Simulation summary

PBE0-D3(BJ)//ωB97X-D3(BJ) predicts that gaseous SiF2Cl2 (name: dichlorodifluorosilane) (remark: this method's mean absolute error is over its lab check's limit) has an electron affinity (adiabatic) of 0.59 eV.
B2GP-PLYP-D3(BJ)//ωB97X-D3(BJ) gives gaseous GeMe3(OPh) (name: trimethyl(phenoxy)germane) (remark: not checked against measurements; the ion is at best metastable) an electron affinity (adiabatic) of -0.68 eV and a vertical detachment energy of the anion of 2.02 eV.
CCSD(T)//ωB97X-D3(BJ) predicts that gaseous TiF2Cl (name: chlorodifluorotitanium) (remark: not checked against measurements; a ground state's spin is unsure) has an electron affinity (adiabatic) of 1.33 eV and a vertical detachment energy of the anion of 1.84 eV.
B2GP-PLYP-D3(BJ)//ωB97X-D3(BJ) predicts that gaseous HfF(NH3) (name: amminefluorohafnium) (remark: not checked against measurements; a ground state's spin is unsure; more diffuse functions might bind the anion more) has an electron affinity (adiabatic) of 0.12 eV and a vertical detachment energy of the anion of 0.12 eV.
PBE0-D3(BJ)//ωB97X-D3(BJ) gives gaseous SnH3(SiMe3) (name: trihydrido(trimethylsilyl)tin) (remark: not checked against measurements; the ion is at best metastable) an electron affinity (adiabatic) of -0.33 eV and a vertical detachment energy of the anion of 0.87 eV.
PBE0-D3(BJ)//ωB97X-D3(BJ) gives gaseous RhCp(C4H6) (name: (butadiene)(cyclopentadienyl)rhodium) (remark: not checked against measurements; the ion is at best metastable) an electron affinity (adiabatic) of -0.26 eV and a vertical detachment energy of the anion of 0.60 eV.
B2GP-PLYP-D3(BJ)//ωB97X-D3(BJ) gives gaseous SiMe2Cl2 (name: dichlorodimethylsilane) (remark: the ion is at best metastable) an electron affinity (adiabatic) of -0.18 eV.
ωB97M-V//ωB97X-D3(BJ) predicts that gaseous TaBr (name: tantalum monobromide) (remark: not checked against measurements; a ground state's spin is unsure) has an electron affinity (adiabatic) of 1.28 eV.
ωB97M-V//ωB97X-D3(BJ) gives gaseous CH3OCH2CH(O)CH3 (remark: not checked against measurements) an electron affinity (adiabatic) of 1.92 eV.
B2GP-PLYP-D3(BJ)//ωB97X-D3(BJ) predicts that gaseous Nb(O)Me2 (name: dimethyloxoniobium) (remark: not checked against measurements; a ground state's spin is unsure) has an electron affinity (adiabatic) of 0.91 eV and a vertical detachment energy of the anion of 1.35 eV.
ωB97M-V//ωB97X-D3(BJ) predicts that gaseous CH3NC(CH3)CHC(CH3)NH (remark: not checked against measurements) has an electron affinity (adiabatic) of 1.83 eV.
r2SCAN-D4//ωB97X-D3(BJ) predicts that gaseous AlMe2(NMe2) (name: (dimethylamido)dimethylaluminium) (remark: not checked against measurements; the ion is at best metastable) has an electron affinity (adiabatic) of -0.06 eV and a vertical detachment energy of the anion of 0.55 eV.
CCSD(T)//ωB97X-D3(BJ) gives gaseous tBu (name: tert-butyl radical) (remark: the ion is at best metastable) an electron affinity (adiabatic) of -0.01 eV.
PBE0-D3(BJ)//ωB97X-D3(BJ) predicts that gaseous Ni(CO)3(thf) (name: tricarbonyl(tetrahydrofuran)nickel) (remark: not checked against measurements) has an adiabatic electron affinity (AEA) with the anion as a loose complex of fragments of 1.14 eV and an anion VDE (anion is a weakly bound complex of fragments) of 1.52 eV.
PBE0-D3(BJ)//ωB97X-D3(BJ) predicts that gaseous ZnEt2(NH3) (name: amminediethylzinc) (remark: not checked against measurements; more diffuse functions might bind the anion more; the ion is at best metastable; a dipole-bound anion wouldn't show in this basis) has an adiabatic electron affinity (AEA) with the anion as a loose complex of fragments of -0.49 eV.
ωB97M-V//ωB97X-D3(BJ) gives gaseous Mo(NtBu)2Me (name: bis(tert-butylimido)(methyl)molybdenum) (remark: not checked against measurements; a ground state's spin is unsure) an electron affinity (adiabatic) of 1.26 eV and a vertical detachment energy of the anion of 1.36 eV.
ωB97M-V//ωB97X-D3(BJ) predicts that gaseous GeH2(PMe3) (name: dihydrido(trimethylphosphine)germanium) (remark: not checked against measurements; the ion is at best metastable; a dipole-bound anion wouldn't show in this basis) has an adiabatic electron affinity (AEA) with the anion as a loose complex of fragments of -0.13 eV.
PBE0-D3(BJ)//ωB97X-D3(BJ) predicts that gaseous SiCpF (name: (cyclopentadienyl)fluorosilicon) (remark: not checked against measurements; the ion is at best metastable) has an adiabatic EA with rearrangement of the anion of 0.17 eV and a vertical electron detachment energy of the rearranged anion of 0.99 eV.
ωB97M-V//ωB97X-D3(BJ) predicts that gaseous CH3C(CH2)C(O)OCH2 (remark: not checked against measurements; a structure keeps a stray imaginary mode) has an electron affinity (adiabatic) of 0.59 eV.
ωB97M-V//ωB97X-D3(BJ) predicts that gaseous HfF3(OH2) (name: aquatrifluorohafnium) (remark: not checked against measurements) has an adiabatic electron affinity (AEA) with the anion as a loose complex of fragments of 0.88 eV.
CCSD(T)//ωB97X-D3(BJ) gives gaseous AlCpH2 (name: (cyclopentadienyl)dihydridoaluminium) (remark: not checked against measurements; the ion is at best metastable) an adiabatic EA with rearrangement of the anion of 0.19 eV and a vertical electron detachment energy of the rearranged anion of 1.23 eV.
B2GP-PLYP-D3(BJ)//ωB97X-D3(BJ) predicts that gaseous iPr (name: isopropyl radical) (remark: more diffuse functions might bind the anion more; the ion is at best metastable) has an electron affinity (adiabatic) of -0.35 eV.
PBE0-D3(BJ)//ωB97X-D3(BJ) gives gaseous Se(SiH3)2 (name: bis(silyl)selenium) (remark: not checked against measurements; the ion is at best metastable) an electron affinity (adiabatic) of 0.11 eV and a vertical detachment energy of the anion of 1.90 eV.
B2GP-PLYP-D3(BJ)//ωB97X-D3(BJ) gives gaseous SeO2F2 (name: difluorodioxoselenium) an electron affinity (adiabatic) of 2.87 eV.
r2SCAN-D4//ωB97X-D3(BJ) gives gaseous RuBr4 (name: ruthenium tetrabromide) (remark: not checked against measurements; a ground state's spin is unsure) an electron affinity (adiabatic) of 3.76 eV and a vertical detachment energy of the anion of 4.01 eV.
ωB97M-V//ωB97X-D3(BJ) gives gaseous C5H5 (SMILES [C]1=CCC=C1) (remark: not checked against measurements) an electron affinity (adiabatic) of 1.15 eV.
r2SCAN-D4//ωB97X-D3(BJ) gives gaseous SiHClBr2 (name: dibromochlorosilane) (remark: not checked against measurements) an electron affinity (adiabatic) of 1.04 eV and a vertical detachment energy of the anion of 2.77 eV.
ωB97M-V//ωB97X-D3(BJ) predicts that gaseous c-C2H4O (name: ethylene oxide) (remark: not checked against measurements; the ion is at best metastable) has an adiabatic EA with rearrangement of the anion of -0.78 eV.
r2SCAN-D4//ωB97X-D3(BJ) gives gaseous SiPhF3 (name: trifluoro(phenyl)silane) (remark: not checked against measurements; the ion is at best metastable; a dipole-bound anion wouldn't show in this basis) an electron affinity (adiabatic) of 0.08 eV.
ωB97M-V//ωB97X-D3(BJ) predicts that gaseous Pt(PMe3) (name: (trimethylphosphine)platinum) (remark: not checked against measurements; more diffuse functions might bind the anion more) has an electron affinity (adiabatic) of 0.13 eV and a vertical detachment energy of the anion of 0.17 eV.
PBE0-D3(BJ)//ωB97X-D3(BJ) gives gaseous AlMe(acac) (name: (acetylacetonato)(methyl)aluminium) (remark: not checked against measurements; a ground state's spin is unsure) an electron affinity (adiabatic) of 0.83 eV and a vertical detachment energy of the anion of 1.15 eV.
CCSD(T)//ωB97X-D3(BJ) predicts that gaseous pyrazine (remark: more diffuse functions might bind the anion more; the ion is at best metastable) has an electron affinity (adiabatic) of -0.01 eV.